monoclinic HfO2 [P21/c], In on Hf's site next to In on Hf's site, charge 0, atom: In with 6 O at 2.08 to 2.31 Å, part of the defect by HSE06 ΔSCF on r²SCAN geometries (remark: such values missed their lab check, which had only other elements) → ΔE$_{B}$(In 3d) relative to In_Hf (q = -1) 0.49 eV
the reaction Ir(CH2CHCHCH2)(Cp)* → Ir(CH2CHCHCH2)* + (Cp)* on Ir(111) precovered with 7.4 O per nm², 1.61 nm² cell by rev-vdW-DF2 (remark: DFT didn't follow the whole path) → stretched Ir-C bond length in the TS geometry (bond breaking) 2.13 Å, imaginary frequency of the transition state (magnitude, rigid slab) 103 cm^-1, q$_{Bader}$(ads) at the TS 0.76 e, ZPE difference between transition state and initial state 0.01 eV